Calculations on ordered In$_{0.4}$Al$_{0.6}$N [R3m] (+2% biaxial strain in the (0001) plane, other dimensions held) with DFT (PBEsol) yield an average nearest-neighbor distance of 1.951 Å, a shortest Al–neighbor distance in the first coordination shell of 1.873 Å and a longest center-to-vertex distance in the Al coordination polyhedron of 2.006 Å.

With DFT (PBE), we obtain for InScSi$_2$O$_7$ [C2] (+3% uniaxial strain along [010], other dimensions held) an average nearest-neighbor distance of 1.743 Å, a shortest Si–neighbor distance in the first coordination shell of 1.629 Å and a longest center-to-vertex distance in the Si coordination polyhedron of 1.664 Å.

With DFT (PBE), we obtain for Al2SeS [Pmn21] (+1.6% uniaxial strain along [100], other dimensions held) an average nearest-neighbor distance of 2.395 Å, a shortest Se–neighbor distance in the first coordination shell of 2.460 Å and a longest center-to-vertex distance in the Se coordination polyhedron of 2.468 Å.

Calculations on Al$_2$PtCo [Pmc2$_1$] (on the lattice of CoNiAl2) with DFT (PBEsol) yield an average nearest-neighbor distance of 2.374 Å and a ⟨d$_{NN}$⟩ (Pt site, 11-fold coordination) of 2.583 Å.

Calculations on Al$_4$Au$_3$Ag$_3$La$_2$ [Amm2] (on the lattice of La2Ag3Cu3Al4) with DFT (PBE) yield an average nearest-neighbor distance of 2.725 Å and an Au-site bond distance averaged over the first neighbor shell of 2.728 Å.

With DFT (PBEsol), we obtain for tantalum phosphide [I4$_1$md] (+2.25% shear strain between [100] and [001]) an average nearest-neighbor distance of 2.502 Å, a shortest P–neighbor distance in the first coordination shell of 2.493 Å and a longest center-to-vertex distance in the P coordination polyhedron of 2.527 Å.

With DFT (PBEsol), we obtain for Pb$_3$S$_2$Se [P-3m1] (+1.5% uniaxial strain along [0001], other dimensions held) an average nearest-neighbor distance of 2.986 Å, a shortest Pb–neighbor distance in the first coordination shell of 2.972 Å and a longest center-to-vertex distance in the Pb coordination polyhedron of 3.052 Å.

Calculations on a 2D slab of ReSSe with DFT (PBEsol) yield an average nearest-neighbor distance of 2.430 Å, a thickness t measured between outermost atomic centres of 3.439 Å, an a-axis lattice constant of 3.065 Å and a ⟨d$_{NN}$⟩ (Re site, 6-fold coordination) of 2.471 Å.

With DFT (PBEsol), we obtain for ordered WGe$_{0.2}$Si$_{1.8}$ [Imm2] (-3.6% uniaxial strain along [010], other dimensions held) an average nearest-neighbor distance of 2.575 Å, a shortest W–neighbor distance in the first coordination shell of 2.559 Å and a longest center-to-vertex distance in the W coordination polyhedron of 2.672 Å.

With DFT (PBEsol), we obtain for karrooite (MgTi2O5) [Cmcm] (+6.75% shear strain between [010] and [001]) an average nearest-neighbor distance of 1.877 Å, a shortest O–neighbor distance in the first coordination shell of 1.801 Å and a longest center-to-vertex distance in the O coordination polyhedron of 2.292 Å.

Calculations on YIn2N3 [C2/c] (-4.5% biaxial strain in the (001) plane, other dimensions held) with r2SCAN meta-GGA yield an average nearest-neighbor distance of 2.256 Å, a shortest Y–neighbor distance in the first coordination shell of 2.305 Å and a longest center-to-vertex distance in the Y coordination polyhedron of 2.355 Å.

With rev-vdW-DF2, we obtain for HfPtTe4 [P2/m] (on the lattice of MoPtTe4) an average nearest-neighbor distance of 2.752 Å and a ⟨d$_{NN}$⟩ (Hf site, 6-fold coordination) of 2.850 Å.

With DFT (PBEsol), we obtain for L12 NiFe$_3$ (-3.6% biaxial strain in the (111) plane, other dimensions held) an average nearest-neighbor distance of 2.374 Å, a shortest Fe–neighbor distance in the first coordination shell of 2.374 Å and a longest center-to-vertex distance in the Fe coordination polyhedron of 2.434 Å.

Calculations on a 2D slab of PbCdO$_2$ with DFT (PBE) yield an average nearest-neighbor distance of 2.262 Å, a thickness t measured between outermost atomic centres of 1.704 Å, an a-axis lattice constant of 4.261 Å and a ⟨d$_{NN}$⟩ (Cd site, 4-fold coordination) of 2.219 Å.

Calculations on AlFe$_2$V [I4/mmm] (on the lattice of MnFe2Al) with DFT (PBEsol) yield an average nearest-neighbor distance of 2.423 Å and a ⟨d$_{NN}$⟩ (V site, 8-fold coordination) of 2.423 Å.

With DFT (PBEsol), we obtain for RhPtAl2 [P4/mmm] (on the lattice of RhNiAl2) an average nearest-neighbor distance of 2.518 Å and a ⟨d$_{NN}$⟩ (Pt site, 8-fold coordination) of 2.556 Å.

Calculations on a 2D slab of gallium(II) selenide with DFT (PBEsol) yield an average nearest-neighbor distance of 2.454 Å, a thickness t measured between outermost atomic centres of 4.789 Å, an a-axis lattice constant of 3.765 Å and a ⟨d$_{NN}$⟩ (Se site, 3-fold coordination) of 2.472 Å.

Calculations on MnCdPI [P3m1] (on the lattice of MnNiPI) with DFT (PBE) yield an average nearest-neighbor distance of 2.497 Å and a ⟨d$_{NN}$⟩ (Cd site, 4-fold coordination) of 2.653 Å.

Calculations on ordered Hf$_{0.25}$Zr$_{0.25}$Ti$_{0.5}$O$_2$ [C222] (+2% uniaxial strain along [010], other dimensions held) with DFT (PBEsol) yield an average nearest-neighbor distance of 1.991 Å, a shortest O–neighbor distance in the first coordination shell of 1.982 Å and a longest center-to-vertex distance in the O coordination polyhedron of 2.179 Å.

Calculations on Ag$_3$Hg [Pm-3m] (on the lattice of HgTi3) with DFT-LDA yield an average nearest-neighbor distance of 2.855 Å and a ⟨d$_{NN}$⟩ (Ag site, 12-fold coordination) of 2.855 Å.

Calculations on a 2D slab of GeIn$_2$Te$_4$ (-1.5% biaxial strain in its plane) with r2SCAN meta-GGA yield an average nearest-neighbor distance of 2.896 Å, a thickness t measured between outermost atomic centres of 10.50 Å, a shortest In–neighbor distance in the first coordination shell of 2.852 Å and a longest center-to-vertex distance in the In coordination polyhedron of 3.167 Å.

With r2SCAN meta-GGA, we obtain for ordered Sr$_{0.5}$Ca$_{0.5}$TiO$_3$ [I-42m] (+1% uniaxial strain along [110], other dimensions held) an average nearest-neighbor distance of 2.067 Å, a shortest Ca–neighbor distance in the first coordination shell of 2.469 Å and a longest center-to-vertex distance in the Ca coordination polyhedron of 2.735 Å.

With DFT (PBEsol), we obtain for Au4PbSiP2Bi2 [Amm2] (on the lattice of Au4PbSiP2Sb2) an average nearest-neighbor distance of 2.392 Å and a ⟨d$_{NN}$⟩ (Bi site, 6-fold coordination) of 2.751 Å.

With DFT (PBEsol), we obtain for Fe4Pt5Ni7 [P-4m2] (+3% shear strain between [100] and [001]) an average nearest-neighbor distance of 2.529 Å, a shortest Ni–neighbor distance in the first coordination shell of 2.514 Å and a longest center-to-vertex distance in the Ni coordination polyhedron of 2.727 Å.

Calculations on WZrCB [R3m] (+0.75% shear strain between [0001] and [1-100]) with DFT (PBE) yield an average nearest-neighbor distance of 2.247 Å, a shortest W–neighbor distance in the first coordination shell of 2.211 Å and a longest center-to-vertex distance in the W coordination polyhedron of 2.250 Å.

Calculations on titanium monosilicide [Cmmm] (-4.5% biaxial strain in the (001) plane, other dimensions held) with DFT (PBEsol) yield an average nearest-neighbor distance of 2.566 Å, a shortest Ti–neighbor distance in the first coordination shell of 2.566 Å and a longest center-to-vertex distance in the Ti coordination polyhedron of 2.729 Å.

With DFT (PBE), we obtain for DyPtBi [F-43m] (+1% biaxial strain in the (001) plane, other dimensions held) an average nearest-neighbor distance of 2.955 Å, a shortest Dy–neighbor distance in the first coordination shell of 2.955 Å and a longest center-to-vertex distance in the Dy coordination polyhedron of 2.955 Å.

Calculations on Ti$_2$Ta$_3$C$_5$ [C2/m] (+1.5% uniaxial strain along [010], other dimensions held) with r2SCAN meta-GGA yield an average nearest-neighbor distance of 2.186 Å, a shortest Ta–neighbor distance in the first coordination shell of 2.190 Å and a longest center-to-vertex distance in the Ta coordination polyhedron of 2.245 Å.

Calculations on NbPb$_2$ScO$_6$ [Amm2] (-1.5% biaxial strain in the (001) plane, other dimensions held) with r2SCAN meta-GGA yield an average nearest-neighbor distance of 2.029 Å, a shortest O–neighbor distance in the first coordination shell of 1.859 Å and a longest center-to-vertex distance in the O coordination polyhedron of 2.402 Å.

With DFT (PBEsol), we obtain for a 2D slab of silver(I) fluoride an average nearest-neighbor distance of 2.357 Å, a thickness t measured between outermost atomic centres of 3.564 Å, an a-axis lattice constant of 3.123 Å and a ⟨d$_{NN}$⟩ (Ag site, 5-fold coordination) of 2.434 Å.

Calculations on GeNiSi [F-43m] (on the lattice of PtNiSi) with DFT (PBEsol) yield an average nearest-neighbor distance of 2.405 Å and a ⟨d$_{NN}$⟩ (Ge site, 4-fold coordination) of 2.405 Å.

With DFT (PBEsol), we obtain for In$_2$Sr$_2$O$_5$ [Ima2] (on the lattice of Ba2In2O5) an average nearest-neighbor distance of 2.202 Å and a ⟨d$_{NN}$⟩ (Sr site, 7-fold coordination) of 2.715 Å.